Simulation summary

formula & symmetry & system & theory & remark & surface energy σ [J/m2] \\
\hline
Cr$_{3}$RuO$_{6}$ & C2 & (112) surface plane & r2SCAN & may be polar & 1.93 \\